DFT results

## Mo(110)-(2×1)-O (θ = 1/2, 3-fold hollow sites), Br atom (bonded to Hf, and to 2 Mo of the surface; one of 2 alike) of intact adsorbed HfBr4, coverage 0.89 per nm²
r2SCAN ΔSCF on r2SCAN+rVV10 geometries results
remark: not checked against measurements; partly dissociated, with a bond stretched by over 18%
core-level Br 3d5/2 binding-energy shift (relative to Br bonded to Hf in gaseous HfBr4, after adding the adsorbate-free surface's work function): -2.13 eV
initial-state part of the Br 3d5/2 shift (relative to Br bonded to Hf in gaseous HfBr4, after adding the adsorbate-free surface's work function): 0.38 eV
final-state (screening) part of the Br 3d5/2 shift (relative to Br bonded to Hf in gaseous HfBr4, after adding the adsorbate-free surface's work function): -2.51 eV

## tantalum trialuminide (I4/mmm, #139), stoichiometric crystal, D022 structure
r2SCAN + transition-state theory with r2SCAN vibrations results
remark: this method missed its lab check on diffusion in compounds; a lower path may exist
Arrhenius activation energy at 300 °C of the net-transport (not tracer) diffusivity of Al (in the basal plane): 2.87 eV
log10 of the net-transport (not tracer) diffusivity of Al in cm²/s at 100 °C (in the basal plane): -40.0
log10 of the net-transport (not tracer) diffusivity of Al in cm²/s at 300 °C (in the basal plane): -26.5
log10 of the net-transport (not tracer) diffusivity of Al in cm²/s at 400 °C (in the basal plane): -22.8
prefactor of the net-transport (not tracer) diffusivity of Al (in the basal plane): 0.05 cm²/s
activation volume of the net-transport (not tracer) diffusivity of Al (in the basal plane): 1.03 atomic volumes

## amorphous Al2O3 with 7.2 OH per nm², tetrakis(dimethylamido)hafnium adsorbed on a full inhibitor layer of bis(dimethylamino)dimethylsilane (bound by SiMe2(NMe2)2 + H* → SiC4H12N* + C2H7N; 1.8 per nm²), 1.11 nm² cell
transition-state theory on optB88-vdW//r2SCAN+rVV10 results
remark: not checked against measurements; one patch of a glass that a learned potential made; the slab has a lower form; with estimated vibrations
log10 of the rate constant of molecular desorption in s⁻¹ (150 °C): 10.2
log10 of the rate constant of molecular desorption in s⁻¹ (250 °C): 11.9
log10 of the rate constant of molecular desorption in s⁻¹ (350 °C): 13.1

## reaction 3/2 Mo3Si(s) + MoF6(g) → 11/2 Mo(s) + 3/2 SiF4(g)
optB88-vdW//rev-vdW-DF2 results
remark: this method missed its lab check, putting depositions too far uphill
electronic reaction energy: -4.38 eV
reaction free energy with each gas at 1 bar (200 °C): -4.70 eV
reaction free energy with each gas at 1 bar (300 °C): -4.77 eV
reaction free energy with each gas at 1 bar (400 °C): -4.84 eV

## gas-phase dissociative electron attachment e⁻ + Ni(CO)2(SMe2) → Ni(CO)2⁻ + Me2S
ωB97M-V//ωB97X-D3(BJ) results
remark: not checked against measurements; the double hybrid and the other functionals disagree
thermochemical threshold energy at 0 K: 0.60 eV

## ZnO (P63mc) with B on 2.78% of the Zn sites (1.2×10²¹ cm⁻³), periodic array of neutral dopants, at the undoped r2SCAN lattice
r²SCAN results
remark: the same calculation in HSE06 missed its lab check
change from spin-orbit coupling in the optical effective mass (undoped host with as many electrons in rigid bands): 0.0 %

## wurtzite GaN alloyed with Nd at 4.17% of the cation sites, stress-free, one quasi-random Ga46Nd2N48 cell, lowest unconstrained path found for polarization reversal in 48 formula units
r²SCAN results
remark: not checked against measurements
switching barrier: 103.7 meV per formula unit

## reaction [Zn(C2H4NO2)(H2O)4]⁺ + C2H4NO2⁻ ⇌ [Zn(C2H4NO2)2(H2O)2] + 2 H2O in aqueous solution, ligand, in any protonation state: glycinate
DLPNO-CCSD(T)/CBS//B3LYP-D4 plus ωB97M-V/SMD solvation with no outer waters results
remark: the same calculation in ωB97M-V/SMD missed its lab check; the method's mean absolute error on like measurements is 9.5 log units
log10 of the binding constant at 25 °C: 11.7

## non-crystalline In–Ga–Zn oxide with [In]:[Ga]:[Zn] = 2:1:3, Zn atom (neighbours O at 1.90, 1.92, 1.99 and 2.12 Å; nearest metal Ga at 2.83 Å; 6.59 Å from the defect) at an O vacancy (charge +1; the missing O was bonded to 3 In and 1 Zn; nearest metals In at 2.3 Å, In at 2.4 Å, Zn at 2.5 Å, In at 2.8 Å and Ga at 3.0 Å)
LAK on r2SCAN geometries results
remark: not checked against measurements; a learned potential made the glass; the isotropic part lacks core polarization; this form is never the stable one in HSE06
isotropic ⁶⁷Zn hyperfine coupling: -8.7 MHz
principal ⁶⁷Zn hyperfine value (smallest in size): -7.8 MHz
principal ⁶⁷Zn hyperfine value (middle in size): -8.8 MHz
principal ⁶⁷Zn hyperfine value (largest in size): -9.5 MHz

## adsorbed cyclo[CH(SiH2)CHCHCHCH] on the Si-terminated tetragonal MoSi2(112) surface
r2SCAN+rVV10//rev-vdW-DF2 results
remark: the same calculation in rev-vdW-DF2 missed its lab check; the surface itself rearranges; some starts fell apart, so it may be short-lived
formation energy (against SiH4(g), CH4(g) and H2(g)): 4.67 eV

## the reaction H2* → 2 H* on Rh(111) precovered with 3.0 CH2CHCH2 per nm², 1.01 nm² cell
RPBE//rev-vdW-DF2 results
remark: not checked against measurements; an adsorbed state may be short-lived; it may split as it lands
reaction energy (each species adsorbed separately): -0.65 eV

## Ru adatom defect in free-standing monolayer h-BN
r2SCAN+rVV10+SOC results
remark: the conduction band edge is a weakly bound state; such values missed their lab check
transition level below conduction band (+1/0): 4.54 eV
transition level below conduction band (0/-1): 1.11 eV